First-principles data

1. Tl-2212 (Ba2CaCu2Tl2O8), under an applied pressure of 12 GPa: SG4 calculated band gap 0.00 eV